SrZnO₂(001)/BaMoO₄(101) junction by r²SCAN+rVV10 with HSE06 band edges → VBO (film − the substrate) 2.16 eV, CBO (film − the substrate) 0.49 eV
P4/mmm FeNi(100) on F-43m ScNiBi(110) by r²SCAN+rVV10 → shortest interatomic distance across the interface 2.49 Å, dipole-induced potential shift at the interface 0.58 eV
TiW(100) [bcc (100)]/MoSi₂(001) stack by r²SCAN+rVV10 → work of interfacial separation 5.17 J m-2, shortest interatomic distance across the interface 2.64 Å, contact potential Vc -0.82 eV
R-3m PtTe(0001) on P63/mmc WS2(0001) by r²SCAN+rVV10 with HSE06 band edges (remark: this method failed a lab check: a barrier's change between two metals on one substrate) → n-type Schottky barrier 0.95 eV, p-type Schottky barrier 0.56 eV
hexagonal Co(10-10)/BaPd(111) stack by r²SCAN+rVV10 → work of interfacial separation 2.23 J m-2, shortest interatomic distance across the interface 2.52 Å, contact potential Vc 2.13 eV
SiTe₂(0001)/Sb₂Te₃(0001) stack by r²SCAN+rVV10 (remark: this method failed a lab check: work of separation) → work of interfacial separation 0.26 J m-2
Cu₂MgSiS₄(010)/Ca₂Si(001) stack by r²SCAN+rVV10 → work of interfacial separation 1.05 J m-2, shortest interatomic distance across the interface 2.18 Å, dipole-induced potential shift at the interface 1.59 eV
crystalline MoZrN₂ in contact with amorphous HfO₂, with 2 interfacial O atoms per nm² by r²SCAN with HSE06 band edges (remark: a learned potential made the glass; doubtful) → p-type Schottky barrier 3.69 eV
interface between Li and InAlAs₂(001) by r²SCAN with HSE06 band edges (remark: this method failed a lab check: a barrier's change between two contacts on one III–V crystal; this method failed a lab check: a barrier's change between two nitrides or other such compounds on Si or Ge) → n-type Schottky barrier -0.14 eV, p-type Schottky barrier 1.50 eV
Dy on ZnTe(001) by r2SCAN → areal energy density of the interface -2.04 J m-2
film of Ag(110) on MnTe(0001) by r²SCAN+rVV10 with HSE06 band edges (remark: this method failed a lab check: a barrier's change between two metals on one substrate) → n-type Schottky barrier 0.95 eV, p-type Schottky barrier 0.12 eV
interface between ScGa₃ and GaP(001) by r2SCAN → areal energy density of the interface 0.58 J m-2
CuTe(001)/As₂Se₃(010) stack by r²SCAN+rVV10 → shortest interatomic distance across the interface 3.45 Å, dipole-induced potential shift at the interface -0.19 eV
Pm-3m YPt3(111) on C2/c Ta2O5(100) by r²SCAN+rVV10 → shortest interatomic distance across the interface 2.18 Å, dipole-induced potential shift at the interface -1.01 eV
trigonal La₂O₃(0001)/NiAl(111) stack by r²SCAN+rVV10 (remark: an idealized interface; this method failed its lab check) → ion-relaxed inverse interfacial capacitance Ci⁻¹ 0.3 m²/F, relaxed-ion EOT penalty 0.1 Å
InPO₄(010)/CaO(100) stack by r²SCAN+rVV10 → work of interfacial separation 0.53 J m-2, shortest interatomic distance across the interface 2.34 Å, dipole-induced potential shift at the interface 0.88 eV
film of LiTl(110) on LaScO₃(001) by r²SCAN+rVV10 with HSE06 band edges (remark: this method failed a lab check: a barrier's change between two metals on one substrate) → n-type Schottky barrier 2.16 eV, p-type Schottky barrier 3.67 eV
ZrSe2 on BiITe by r²SCAN+rVV10 → interlayer binding energy 12.71 meV/Å^2, d_int 3.531 Å, interface dipole (ID) 0.124 eV
Pm-3n Nb3Te(100) on Pnma NdBO3(100) by r²SCAN+rVV10 with HSE06 band edges (remark: this method failed a lab check: a barrier's change between two metals on one substrate; 4f levels left out) → n-type Schottky barrier 2.19 eV, p-type Schottky barrier 4.24 eV
In₀.₁₂₅Al₀.₈₁₂₅Ga₀.₀₆₂₅Sb/Al₀.₇₅Ga₀.₂₅Sb heterostructure, pseudomorphic on GaSb(110) by HSE06+SOC → CBO (second layer − the first layer) 0.077 eV, VBO (first layer − the second layer) 0.031 eV, calculated energy gap of the first layer 1.232 eV, calculated energy gap of the second layer 1.339 eV
PtSe₂(0001)/AgCu₂PS₄(010) stack by r²SCAN+rVV10 (remark: this method failed a lab check: work of separation) → work of interfacial separation 0.36 J m-2
MoP₂(111)/RbLaSe₂(0001) stack by r²SCAN+rVV10 (remark: this method failed a lab check: work of separation) → work of interfacial separation 0.31 J m-2
KNbO3/SrHf0.5Sn0.5O3 on SrHf0.5Sn0.5O3(001) by a dielectric-dependent hybrid+SOC → VBO (first layer − the second layer) 0.868 eV, calculated energy gap of the first layer 2.757 eV, calculated energy gap of the second layer 6.754 eV
substitutional Al on the Ge site at the GaAs/Ge(001) interface, 1.55×10¹⁴ cm⁻² by r2SCAN → substitutional impurity energy in the bulk of the germanium, referenced to the principal interfacial site 0.70 eV, ΔE (substituting for Ge in Ge atomic layer 7, with respect to the main interfacial site) 0.72 eV, E(Ge site, 3rd atomic layer of Ge) − E(main interface site) 0.71 eV, energy at the substitutional site in the second Ge atomic layer relative to the main interface site 0.89 eV, relative energy E_rel on a lattice site in the 1st atomic plane of Ge (main interface site taken as zero) 0.00 eV